| Formula | Symmetry | Case | Method | Remark | Result |
|---|---|---|---|---|---|
| Zr4SSe6Te | P3m1 | under biaxial strain of -1% in the (0001) plane | PBE+D3(BJ) | - | a 3.695 Å; cell length c 24.46 Å; crystallographic density Dx 5.734 g/cm³; average distance from each atom to its closest neighbor 2.673 Å; minimum distance from S to its nearest neighbors 2.553 Å; longest S–X distance (X = first-shell neighbor) 2.553 Å |
| ordered Ga0.25Sc0.75N | C2/m | - | GGA-PBEsol | - | hole conductivity effective mass (directional harmonic mean) 0.455 m0 |
| Ca5MnAl4Ge5 | P3m1 | - | GGA-PBE | - | a 4.266 Å; cell length c 21.78 Å |
| CrIrCa2O6 | P-1 | - | PBE+U | - | volume per atom 12 Å³/atom |
| ordered AlP0.75As0.25 | Cm | - | GGA-PBE | doubtful | electron effective mass 0.33 m0 |
| Zr2SnBaO6 | I-42m | - | GGA-PBE | - | ΔEf -2.8 eV per atom |
| TaLiF6 | R-3 | - | GGA-PBE | - | computed direct band gap 6.136 eV |
| WSnS5 | C2 | - | r²SCAN | doubtful: it includes the strain energy of another functional's geometry | ΔEf -0.3 eV per atom |